oxygen vacancy in amorphous In–Ga–Zn–O (In:Ga:Zn = 1:1:2), 162-atom sample no. 7; HSE (remark: a learned potential made the glass; not checked against measurements; corrected for the glass's own relaxation); percolation barrier for migration, referenced to the deepest site, charge +2: 1.49 eV
interstitial H in amorphous In-Ga-Zn-O with an In:Ga:Zn atomic ratio of 3:2:1, 174-atom sample no. 1; DD-PBE0 (remark: a learned potential made the glass; the activation energy is too high, to judge by measurements); percolation barrier for migration, referenced to the deepest site, charge +1: 1.23 eV
missing oxygen atom in amorphous In-Ga oxide with an In-to-Ga atomic ratio of 1:2, 180-atom sample no. 7; HSE06 (relaxed in HSE06) (remark: a learned potential made the glass; not checked against measurements); percolation barrier for migration, referenced to the deepest site, charge +2: 2.09 eV
interstitial H in amorphous In-Ga-Zn-O with an In:Ga:Zn atomic ratio of 2:3:1, 174-atom sample no. 3; HSE (remark: a learned potential made the glass; the activation energy is too high, to judge by measurements); percolation barrier for migration, referenced to the deepest site, charge +1: 1.31 eV
H_i defect in amorphous In-Ga oxide, cation ratio In:Ga = 2:1, 180-atom sample no. 6; r²SCAN (remark: a learned potential made the glass; the activation energy is too high, to judge by measurements); percolation barrier for migration, referenced to the deepest site, charge +1: 1.46 eV
interstitial H in amorphous In-Ga-Zn-O with an In:Ga:Zn atomic ratio of 4:1:1, 174-atom sample no. 4; r²SCAN (remark: a learned potential made the glass; the activation energy is too high, to judge by measurements); percolation barrier for migration, referenced to the deepest site, charge +1: 1.42 eV
an O vacancy in amorphous In-Ga-Zn oxide (In:Ga:Zn = 10:1:1), 177-atom sample no. 2; HISS (remark: a learned potential made the glass; not checked against measurements; the highest saddle's energy is only estimated); percolation barrier for migration, referenced to the deepest site, charge +2: 1.41 eV
hydrogen interstitial in melt-quenched amorphous InGaZnO<sub>4</sub> (270 K/ps), 168-atom sample no. 4; HSE (remark: a learned potential made the glass; the activation energy is too high, to judge by measurements; the highest saddle's energy is only estimated); percolation barrier for migration, referenced to the deepest site, charge +1: 1.43 eV